Calculations on the F_i–F_O pair in monoclinic hafnium dioxide (space group P2_1/c) (charge +1, spin 1/2, on the O site with 3 Hf at a mean 2.08 Å, about C1 symmetry, nucleus: Hf with 7 O at 2.04 to 2.24 Å, 4.24 Å from the atom with the most spin) with r2SCAN on HSE06 geometries (remark: a lower, rearranged state exists; the isotropic part lacks core polarization) yield an isotropic ¹⁷⁷Hf hyperfine coupling a of 11.5 MHz and an axial ¹⁷⁷Hf hyperfine coupling b (A∥ = a + 2b) of 2.88 MHz.